Compound	Case	Theory	Remark	Surface stress along the cell's 3.19 Å edge (positive if tensile) [N/m]	Surface stress perpendicular to the cell's 3.19 Å edge (positive if tensile) [N/m]	Magnitude of the shear surface stress along the cell's 3.19 Å edge [N/m]
free-standing (100) film of 7 cation layers cut from body-centred tetragonal (P42/mnm) GaN	pristine surface, indexed using lattice parameters 5.5, 5.5 and 3.2 Å	r²SCAN+rVV10	not checked against measurements	-1.41	-1.44	0.01